Simulation summary

Compound	Symmetry	Functional	Result
Mn2FeGeC	#12	r2SCAN + spin-orbit coupling	magnetic anisotropy constant 0.46 MJ/m³; magnetic anisotropy energy 0.059 meV per magnetic atom
MgFe4(PO4)4	P1	r2SCAN+U	net moment 0.00 μB per atom
titanium niobium oxide	#8	DFT-r2SCAN	distance to the next valence band 0.04 eV
YSc4Ni5	P4/mmm	DFT-r2SCAN	nearest neighbours (Sc–Ni) 2.67 Å; nearest neighbours (Y–Ni) 2.95 Å